{"formula": "Ti2Bi5O12", "sg": "C2/m", "xc": "LDA", "V/N [A^3/atom]": 13.8}
{"formula": "orthorhombic AuMgRbSe2", "sg": "Cmme", "case": "in the RbMgAuTe2 lattice", "xc": "r²SCAN", "average ε∞": 4.044, "n∞ (orientational average)": 2.011}
{"formula": "wurtzite-kesterite silver zinc tin sulfide", "xc": "N12", "V/N [A^3/atom]": 22.5}
{"formula": "tetragonal Ag4MgP2", "sg": "P4_2/mnm", "xc": "HSE06", "V/N [A^3/atom]": 18.8}
{"formula": "K2Mg2PAs", "sg": "P4mm", "xc": "PBEsol", "remark": "doubtful", "harmonic average of the effective mass of holes over crystal directions [mₑ]": 0.670}
{"formula": "monoclinic Ca2Ge3O8", "sg": "C2/m", "xc": "PBEsol", "V/N [A^3/atom]": 11.6}
{"formula": "scheelite calcium tungsten oxide", "case": "uniaxial strain ε = +2% along [001]", "xc": "PBEsol", "theoretical minimum direct band gap [eV]": 4.106}
{"formula": "tetragonal BRh2RuZr", "sg": "P4/mmm", "xc": "OFR2", "V/N [A^3/atom]": 13.7}